DFT results

| Crystal | Symmetry | Case | Method | Remark | Substitution energy [eV] |
|---|---|---|---|---|---|
| CuSn3O4 | P4mm | Sb substituting for Sn (site 3 of 3), 1 in 12 | rev-vdW-DF2 | - | 0.09 |
| fluorite-type CoSi2 | Fm-3m | Bi substituting for Si, 1 in 16 | PBE | doubtful: it includes the strain energy of another functional's geometry | 3.55 |
| InF₃ | #167 | Pb_{In}, substituted fraction x = 1/8 | MACE-MPA-0 (machine-learned potential) | - | 1.88 |
| zinc-blende Si₀.₅Ge₀.₅ | #216 | Ga_{Si}, substituted fraction x = 1/16 | PBE | doubtful | 0.13 |